HSE06 predicts that an Os substitutional on Hf (Os_Hf) in monoclinic HfO₂ in P2₁/c (charge -3, spin 1/2, about C1 symmetry, nucleus: Os with 4 O at 1.97 to 2.09 Å and 1 Hf at 2.62 Å, part of the defect and with the most spin) (remark: transition-metal guests' couplings missed their lab check; this charge is never the stable one; much of the isotropic part may be the PAW potential's error; the PAW potential made test molecules' isotropic parts too large; the orbital term is left out, and may be large; the isotropic part lacks core polarization; in a test radical the isotropic part was over 25% off the all-electron value) has an isotropic hyperfine interaction constant for the osmium-189 nucleus of -287 MHz.
PBEsol on HSE06 geometries predicts that an Os substitutional on Ga (Os_Ga) in GaN (charge 0, spin 1/2, about Cs symmetry, nucleus: Os with 4 N at 1.98 to 2.07 Å, part of the defect and with the most spin) (remark: transition-metal guests' couplings missed their lab check; much of the isotropic part may be the PAW potential's error; the PAW potential made test molecules' isotropic parts too large; the orbital term is left out, and may be large; the isotropic part lacks core polarization) has an isotropic hyperfine interaction constant for the osmium-189 nucleus of 129 MHz.